Computed values

We ran MVS on the Va_{Au}^{0} defect in Au4Pt5 (I4/mmm) (27-site supercell) and found that its electronic DOS in a window of about ±0.4 eV centered on the Fermi energy is 0.767 states/eV per atom. We ran PBEsol on the Pd_{Co} defect (next to 9 Co and 3 Ni) in CuNi3Co3 (R3m) (8.33% Pd doping) and found that its electronic DOS in a window of about ±0.4 eV centered on the Fermi energy is 1.121 states/eV per atom, its spin polarisation of the electronic states near the Fermi level is -60.73 %, its total magnetic moment per cell is 24.98 μB and its largest local magnetic moment (spin contribution) is 1.702 μB. When the Va_{Ge}^{0} defect (site 11 of 11) in SnGe11Si4 (P1) (32-site supercell) is calculated with PBEsol, the electronic DOS in a window of about ±0.4 eV centered on the Fermi energy is 0.194 states/eV per atom. When the Va_{Ag}^{0} defect (12-fold site) in InCuAg4 (P4/mmm) (24-site supercell) is calculated with r2SCAN, the electronic DOS in a window of about ±0.4 eV centered on the Fermi energy is 0.303 states/eV per atom. We ran PBEsol on InLa3Ge (Fmmm) and found that its electronic DOS in a window of about ±0.4 eV centered on the Fermi energy is 0.871 states/eV per atom. We ran HSE06 on the Hf_{Nb}^{0} defect in NbHf2TiC4 (R3m) (32-site supercell) and found that its electronic DOS in a window of about ±0.4 eV centered on the Fermi energy is 0.152 states/eV per atom. We ran rMS-RPBEl on VCrB2 (Amm2) and found that its electronic DOS in a window of about ±0.4 eV centered on the Fermi energy is 0.500 states/eV per atom. We ran HSE06 on the Bi_{Ge} defect in PtSnGe (F-43m) (substituted fraction x = 1/8) and found that its electronic DOS in a window of about ±0.4 eV centered on the Fermi energy is 0.356 states/eV per atom. When the P_{As} defect in Ni5SiAs (P4/mmm) (substituted fraction x = 1/4) is calculated with r2SCAN, the electronic DOS in a window of about ±0.4 eV centered on the Fermi energy is 0.510 states/eV per atom. When the Al_{Ni} defect in In2Ni3Se2 shandite (substituted fraction x = 1/12) is calculated with HSE06, the electronic DOS in a window of about ±0.4 eV centered on the Fermi energy is 0.266 states/eV per atom. When the Cu_{Ti}^{0} defect (next to 4 Cu and 8 Ti) in CuTi3 (P4/mmm) (32-site supercell) is calculated with HSE06 (remark: doubtful: the average over energy may be far from the value at the Fermi level itself, and can even change the other way), the electronic DOS in a window of about ±0.4 eV centered on the Fermi energy is 0.683 states/eV per atom. When the P_{S} defect (next to 1 Cu and 3 Rh) in Cu3Rh3S8 (R-3m) (12.5% P doping) is calculated with HSE06, the electronic DOS in a window of about ±0.4 eV centered on the Fermi energy is 0.423 states/eV per atom. We ran rev-vdW-DF2 on the N_{Se} defect in Ti5Se4 (I4/m) (substituted fraction x = 1/12) and found that its electronic DOS in a window of about ±0.4 eV centered on the Fermi energy is 0.783 states/eV per atom. We ran HSE06 on the Cd_{Cu} defect in ZnCuBa2 (P63/mmc) (substituted fraction x = 1/8) and found that its electronic DOS in a window of about ±0.4 eV centered on the Fermi energy is 0.744 states/eV per atom. When the Va_{Ge}^{0} defect (next to 5 Ge, 1 Nb and 4 Ti) in NbTi3Ge8 (C222) (24-site supercell) is calculated with rev-vdW-DF2, the electronic DOS in a window of about ±0.4 eV centered on the Fermi energy is 0.483 states/eV per atom. When Co2TaB4 (Immm) is calculated with HSE06, the electronic DOS in a window of about ±0.4 eV centered on the Fermi energy is 0.189 states/eV per atom. When Hf substituting for Y (5-fold site) in Y5Co2Si (Fmmm) (1 in 20) is calculated with HSEsol, the electronic DOS in a window of about ±0.4 eV centered on the Fermi energy is 0.638 states/eV per atom. When the Bi_{Si} defect (site 1 of 7) in Sn3Si7 (Imm2) (substituted fraction x = 1/21) is calculated with TM, the electronic DOS in a window of about ±0.4 eV centered on the Fermi energy is 0.173 states/eV per atom. We ran HSE06 on the Zn_{In} defect in InCu4Dy (F-43m) (substituted fraction x = 1/4) and found that its electronic DOS in a window of about ±0.4 eV centered on the Fermi energy is 0.232 states/eV per atom, its spin polarisation of the electronic states near the Fermi level is -5.47 %, its total magnetic moment per cell is 20.24 μB and its largest local magnetic moment (spin contribution) is 5.038 μB. When the Au_{Ni} defect (site 1 of 3) in CuNi3 (Pmm2) (substituted fraction x = 1/24) is calculated with r2SCAN+rVV10, the electronic DOS in a window of about ±0.4 eV centered on the Fermi energy is 1.062 states/eV per atom, the spin polarisation of the electronic states near the Fermi level is -69.13 %, the total magnetic moment per cell is 14.69 μB and the largest local magnetic moment (spin contribution) is 0.758 μB. We ran r2SCAN+D3(BJ) on the Ga_{Al} defect in AlCuTi (Imma) (substituted fraction x = 1/12) and found that its electronic DOS in a window of about ±0.4 eV centered on the Fermi energy is 0.507 states/eV per atom, its spin polarisation of the electronic states near the Fermi level is -0.19 %, its total magnetic moment per cell is 15.77 μB and its largest local magnetic moment (spin contribution) is 1.081 μB. We ran vdW-DF2 on FeSc2Si2 (C2/m) and found that its electronic DOS in a window of about ±0.4 eV centered on the Fermi energy is 0.697 states/eV per atom. We ran HSE06 on MoTaN (P4/nmm) and found that its electronic DOS in a window of about ±0.4 eV centered on the Fermi energy is 0.215 states/eV per atom. When the Ti_{Zr}^{0} defect in Fe5Ti4Zr (P4/mmm) (40-site supercell) is calculated with HSE06 (remark: doubtful), the electronic DOS in a window of about ±0.4 eV centered on the Fermi energy is 0.150 states/eV per atom.